hexagonal Al$_{2}$GaInO$_{6}$ [P-6m2, no. 187] / r2SCAN (remark: doubtful: it includes the strain energy of another functional's geometry) / formation energy per atom -2.27 eV per atom
W2MoS6, sheet, +2.4% uniaxial strain along a shortest lattice vector / HSE03 / electron affinity 3.98 eV
trigonal FeNi$_{4}$Pt [P3m1, no. 156], (0001) biaxial strain, ε = +1% / EAM (force field) / cell volume per atom 11.7 Å^3/atom
fcc ErH2 / r2SCAN / lowest q = 0 optical phonon frequency ν$_{opt}$ (minus sign if imaginary) 922.6 cm⁻¹
NbW [Pm-3m] / MACE-MPA-0 (machine-learned potential) / cell volume per atom 17.1 Å^3/atom
orthorhombic CoFeNiPd [Pmmm, no. 47], ε_[010] = +1.5%, uniaxial / BLYP / electronic density of states near the Fermi level (within about 0.2 eV) 0.725 states/eV per atom / spin polarization around the Fermi energy -63.57 % / maximum local spin moment 2.904 μ_B
cubic Li$_{2}$PbSn [Fm-3m, no. 225], applied [110]–[001] shear of +3% / MACE-MPA-0 (machine-learned potential) / strain energy per atom 1.290 meV/atom / tangential stress 0.631 GPa
monoclinic Cs$_{2}$NO$_{6}$P [Pm, no. 6], (100) biaxial strain, ε = -2% / PET-MAD-S 1.6 (machine-learned potential) (remark: doubtful: it relaxed to a cell whose proportions differ from the given one's by over 8%) / strain energy per atom 0.546 meV/atom / average in-plane stress (tensile positive) -0.207 GPa
rhombohedral GeSi [R3m, no. 160] / AM05 / hole eff. mass (directional harmonic avg.) 0.178 m_e
trigonal C$_{2}$Nb$_{3}$P$_{4}$Ta$_{3}$ [P-3m1, no. 164] / r2SCAN / cell volume per atom 14.6 Å^3/atom
trigonal HfO$_{6}$SnZr [P3m1, no. 156] / SevenNet-0 (machine-learned potential) (remark: without LO-TO splitting) / top zone-centre optical mode 563 cm⁻¹
trigonal Cd$_{6}$S$_{2}$Se$_{3}$Te [P3m1, no. 156] / PET-MAD-S 1.6 (machine-learned potential) / shear modulus (VRH average) 15.49 GPa / Hill-averaged Young's modulus 42.07 GPa / elastic modulus C$_{11}$ 71.55 GPa / elastic modulus C$_{12}$ 40.00 GPa / elastic modulus C$_{13}$ 35.67 GPa / elastic modulus C$_{33}$ 78.25 GPa
trigonal Hf$_{2}$Nb [P-3m1, no. 164] / LDA (remark: doubtful: it includes the strain energy of another functional's geometry) / formation energy per atom 0.20 eV per atom
tetragonal GeO$_{4}$Si [I-4, no. 82] / revPBE / cell volume per atom 16.3 Å^3/atom
tetragonal Co$_{3}$Fe$_{3}$Ni$_{4}$ [P4mm, no. 99], ε_[001] = -2%, uniaxial / PBE / strain averaged over the two transverse directions 0.707 %
zinc-blende CdTe [F-43m], -4.5% uniaxial strain along [111] / PBE / lattice parameter along the a axis 6.579 Å / crystallographic density D$_{x}$ 5.611 g/cm^3 / nearest-neighbor distance averaged over all atoms 2.827 Å / shortest Te–neighbor distance in the first coordination shell 2.827 Å / longest Te–X distance (X = first-shell neighbor) 2.858 Å / strain averaged over the two transverse directions 1.306 % [measured: unstrained CdTe (F-43m): density 5.854 g/cm³ (single crystal, 293 K); unstrained CdTe (sphalerite, F-43m): a = 6.477 Å (298 K)]